With r2SCAN, we obtain for a 2D sheet of ordered SnS0.5Se0.5 (using the Ge2SSe cell parameters) an electron affinity χ of 3.16 eV.
Calculations on a sheet of SnGe3Se4 (-0.8% biaxial strain in its plane) with PBE+SOC (remark: doubtful) yield an electron affinity χ of 3.40 eV.
With PBEsol, we obtain for a sheet of WMoS4 (+1% biaxial strain in its plane) an electron affinity χ of 4.32 eV.
With HSE06, we obtain for a 2D sheet of InSbSeTe2 (using the BiSbSeTe2 cell parameters) (remark: doubtful) an electron affinity χ of 4.80 eV.